Calculated properties

Q: What does r2SCAN+rVV10 give for monoclinic NpK2O2Br4 (space group C2/m, monoclinic)?
A: The effective mass mn* for electrons 21° away from [10−1] is 34 m_0.